| formula | space group | theory | remark | result | measured |
|---|---|---|---|---|---|
| P-31m Ta2N(10-10) on R-3c Ga2O3(01-12) | - | r²SCAN+rVV10 | - | shortest film–substrate distance 2.03 angstrom; interface dipole (ID) 0.208 eV | - |
| lutetium oxide (110)/cubic carbon(110) heterointerface | - | r²SCAN+rVV10 with HSE06 band edges | - | valence-band edge of Lu2O3 above that of C -1.44 eV; conduction-band edge of Lu2O3 above that of C -1.03 eV | - |
| silver niobate–lanthanum gallate heterointerface on a (001) AgNbO3 substrate | - | a dielectric-dependent hybrid with spin–orbit coupling | - | valence-band edge of AgNbO3 above that of LaGaO3 0.867 eV; calculated E_g(AgNbO3) 2.26 eV; calculated E_g(LaGaO3) 5.69 eV | - |
| aluminum fluoride (11−20) covered by iridium(111) | - | r²SCAN+rVV10 with HSE06 band edges | - | n-type Schottky barrier height 2.35 eV | - |
| silica(001) [P41212] deposited on magnesium cyanamide (01-12) | - | r²SCAN+rVV10 | - | work of separation 1.54 J/m2; shortest film–substrate distance 1.79 angstrom; interface dipole (ID) 3.77 eV | - |
| HfIr3(111) deposited on 4H silicon carbide (11-20) | - | r²SCAN+rVV10 | - | shortest film–substrate distance 2.23 angstrom; interface dipole (ID) 0.209 eV | - |
| hafnium oxide (010) [Pbca] deposited on aluminum nitride (11-20) | - | r²SCAN+rVV10 | - | work of separation 4.76 J/m2; shortest film–substrate distance 1.77 angstrom; interface dipole (ID) 0.726 eV | - |
| GaAl3N4 | P-43m, cubic | r2SCAN | - | B_0 207 GPa | - |
| beryllium sulfide (111)B contacted by zinc(0001) | - | r²SCAN+rVV10 with HSE06 band edges | this method failed a lab check: a barrier's change between two metals on one substrate | n-type Schottky barrier height 1.97 eV; p-type Schottky barrier height 2.11 eV | - |
| 4H-SiC–calcium titanate interface | - | r²SCAN with hybrid band edges | a learned potential made the glass | valence-band edge of 4H-SiC above that of CaTiO3 2.74 eV | - |
| P42/mnm MgSb2O6(001) on Fd-3m Si(111) | - | r²SCAN+rVV10 with HSE06 band edges | - | valence-band edge of MgSb2O6 above that of Si -2.92 eV; conduction-band edge of MgSb2O6 above that of Si -0.760 eV | - |
| Fm-3m Co2MnSi(110) on F-43m ZnSe(110) | - | r²SCAN+rVV10 | this method failed a lab check: work of separation | work of separation 1.64 J/m2 | - |
| Tl3Ga5O12 | Cm, monoclinic | r²SCAN+rVV10 | - | magnetization M 0.00 Bohr magnetons per atom | - |
| AlInAs2(100) [zincblende (110)]/barium orthovanadate (0001) heterointerface | - | r²SCAN+rVV10 with HSE06 band edges | - | valence-band edge of AlInAs2 above that of Ba3V2O8 0.759 eV; conduction-band edge of AlInAs2 above that of Ba3V2O8 -3.18 eV | - |
| Fm-3m SrF2(111) on Fm-3m Rb2PbCl6(111) | - | r²SCAN+rVV10 | - | work of separation 0.357 J/m2; shortest film–substrate distance 2.64 angstrom; interface dipole (ID) 0.139 eV | - |
| I4/mmm Ba2ZrO4(110) on P3221 SiO2(10-10) | - | r²SCAN+rVV10 | - | shortest film–substrate distance 1.62 angstrom | - |
| Ir(001) on BeAl2O4(100) (olivine structure) | - | r²SCAN+rVV10 | this method failed a lab check: a work of adhesion's change between two substrates | work of separation 1.99 J/m2; work of adhesion (capped at twice the metal surface energy) 1.99 J/m2; contact angle 116 deg | - |
| molybdenum(111)–platinum ditelluride monolayer interface | - | r²SCAN+rVV10 with HSE06 band edges | the sheet didn't stay whole; this method failed a lab check: a barrier's change between two contacts, against spectra | n-type Schottky barrier height 1.21 eV; p-type Schottky barrier height -0.560 eV | - |
| Fm-3m Au(111) on P42/mnm SnO2(110), fit 4 | - | r²SCAN+rVV10 | - | shortest film–substrate distance 2.16 angstrom; interface dipole (ID) -0.894 eV | - |
| LaRuSi | P4/nmm | r2SCAN | - | G 41 GPa; Young's modulus (Y) 103 GPa | - |
| Cu on AlAs(110) | - | r2SCAN | - | interfacial energy 1.19 J/m2 | - |
| lithium chloride (100)/scandium oxide (100) heterointerface | - | r²SCAN+rVV10 with HSE06 band edges | - | valence-band edge of LiCl above that of Sc2O3 -0.575 eV; conduction-band edge of LiCl above that of Sc2O3 1.63 eV | - |
| Ni3Sn4(100) deposited on InGaO3(10-12) | - | r²SCAN+rVV10 | - | shortest film–substrate distance 1.78 angstrom; interface dipole (ID) -1.74 eV | - |
| In3GaN4 | I-42m | r2SCAN | - | magnetization M 0.00 Bohr magnetons per atom | - |
| Fm-3m NbN(100) on I4/mmm WSi2(001) | - | r²SCAN+rVV10 | - | work of separation 3.63 J/m2; shortest film–substrate distance 1.78 angstrom; interfacial contact potential -1.38 eV | - |
| ε-GaSe(0001) deposited on magnesium selenide (100) | - | r²SCAN+rVV10 | - | work of separation 0.238 J/m2; shortest film–substrate distance 3.61 angstrom; interface dipole (ID) -0.0454 eV | - |
| ZrCo2Si2 | I4/mmm | r2SCAN | - | B_0 200 GPa | - |
| Pnma GdAlO3(110) on R-3c LaAlO3(10-11), fit 4 | - | r²SCAN+rVV10 with HSE06 band edges | 4f levels left out | valence-band edge of GdAlO3 above that of LaAlO3 -0.106 eV; conduction-band edge of GdAlO3 above that of LaAlO3 1.49 eV | - |
| chromium dioxide (100) deposited on dimolybdenum nitride (101), lattice match 3 | - | r²SCAN+rVV10 | - | shortest film–substrate distance 2.00 angstrom | - |
| bismuth oxychloride (001) deposited on Ca2AsI(10-14) | - | r²SCAN+rVV10 | - | work of separation 0.311 J/m2; shortest film–substrate distance 2.86 angstrom; interface dipole (ID) 0.594 eV | - |
| Ca4Sn3Ge(110) surface | Pmm2, orthorhombic | r2SCAN | - | specific surface energy 0.61 J/m2 | - |
| WC | I41md, tetragonal | r2SCAN | - | E_form -0.16 eV per atom | WC (hexagonal, P-6m2): formation enthalpy -9.1 kcal/mol, or -0.197 eV/atom |